Calculated properties

At the PBEsol level, tetragonal HfNb2Sn (1 0 2) (space group P42/mmc) shows a surface energy of 1.84 J/m².
According to r²SCAN, KAsP2O7 (space group P-1) (no spin) has an energy of formation of -2.07 eV per atom.
According to HSE06, HfVO3 (space group R3c) has an energy of formation of -3.14 eV per atom.
At the r²SCAN level, the (103) surface of BaAg2O2 (space group I41/amd) shows a surface energy of 0.71 J/m².